First-principles data

Crystal, Space group, Functional, Bulk modulus [GPa]
ZrSnS4, P2/m, MACE-MPA-0+D3(BJ) (machine-learned potential), 47